Simulation summary

Task: estimate the ωB97X-D3(BJ) result for gaseous [(GaH3)2]⁺ (doublet, in loosely held pieces, cation of: gallium trihydride dimer).
Answer: least positive gallium partial atomic charge (Hirshfeld) 0.47 e, maximum Hirshfeld atomic charge q_max(Ga) 0.56 e, least positive hydrogen partial atomic charge (Hirshfeld) -0.04 e, maximum Hirshfeld atomic charge q_max(H) 0.07 e, minimum stockholder (Hirshfeld) spin population at an individual Ga atom 0.37 and max. Hirshfeld spin on any one Ga atom 0.38